Calculated properties

With r2SCAN + a Boltzmann size-effect model, we obtain for Ta3AlC2 in P63/mmc ((10-10) top surface, current along [-12-10], single crystal with fully diffuse surfaces) (remark: not checked against measurements; its bulk resistivity comes from a calculation that missed its lab check) a ρ(295 K) of a square wire, w = h = 5 nm of 142 μΩ-cm, a ρ(295 K) of a square wire, w = h = 10 nm of 84.7 μΩ-cm and a ρ(295 K) of a square wire, w = h = 20 nm of 54.7 μΩ-cm.
With PBEsol, we obtain for bismuth at the coincidence-lattice interface of copper (111) with the oxygen-terminated (0001) face of α-quartz SiO₂ (one solute atom per 0.66 nm², with SiO₂ strained 2.8% and 2.8% to fit a 4:1 surface-cell match at 0° rotation) (remark: not checked against measurements; an idealized interface, with no sites tried inside the SiO2) an E_seg at the most favorable segregation site, relative to a substitutional site in bulk Cu (negative if bound) of -1.14 eV.
Calculations on bis(ethylcyclopentadienyl)ruthenium adsorbed on a full inhibitor layer of butyltrihydroxysilane (bound by Si(nBu)(OH)3 → SiC4H11O3* + H*; 2.8 per nm²), less one molecule per cell, on methylated a-SiO₂ representing SiOCH, with surface densities of 2.8 nm⁻² for Si-CH₃ and 1.4 nm⁻² for OH (supercell area 1.45 nm², p_gas = 10 Pa) with transition-state theory on r2SCAN+rVV10 (remark: not checked against measurements; one patch of a glass that a learned potential made; the slab may have a lower form; with estimated vibrations) yield a common logarithm of the fraction of sites occupied by the intact molecule at equilibrium at 250 °C, disregarding reactions of -6.5.
Calculations on an As_{Si}-Pt_{Si} pair in diamond cubic Si (charge 0, spin 1/2, about Cs symmetry, nucleus: Si with 1 Pt at 2.33 Å and 3 Si at 2.33 to 2.40 Å, 2.33 Å from the atom with the most spin, mean of 2 alike) with PBEsol on HSE06 geometries (remark: the isotropic part lacks core polarization) yield an isotropic hyperfine interaction with the ²⁹Si nucleus of -49.4 MHz and an anisotropic ²⁹Si hyperfine constant b (A∥ = a + 2b) of -12.9 MHz.
With r2SCAN (VASP), we obtain for titanium replacing indium at the intrinsic stacking fault on the (111) plane in InAs in F4̄3m (q = +1) (remark: not checked against measurements; uncertain by about 0.005 eV from the potential step across the fault) a dopant segregation energy at the site closest to the fault plane, taken from the side of the polar fault with the lower dopant energy, negative values meaning segregation is favored of -0.051 eV.
Calculations on In_Pt in PtSi(011) (Si-terminated, site depth 1.0 Å) (b < a < c setting, In relaxes off-site) with rev-vdW-DF2 (remark: this method missed its lab check on pure metals) yield a substitution energy of In for Pt (In referenced to gas-phase InH₃ minus 3/2 H₂, Pt to solid Pt) of -1.00 eV.
With a collision-limit estimate on ωB97M(2)//PBE0-D3(BJ), we obtain for the gas-phase reaction TeMe(NEt2) → TeMe + NEt2 (remark: not checked against measurements; spin-orbit coupling is treated only roughly) a log10(k∞,max/s⁻¹) at 200 °C of -0.3, a log10(k∞,max/s⁻¹) at 300 °C of 3.0 and a log10(k∞,max/s⁻¹) at 400 °C of 5.4.
Calculations on the gas-phase dissociative electron attachment e⁻ + SiCl(NH2)2 → SiCl(NH2)⁻ + NH2 with ωB97M-V//ωB97X-D3(BJ) (remark: not checked against measurements) yield a 0 K thermochemical limit for the reaction of 2.29 eV.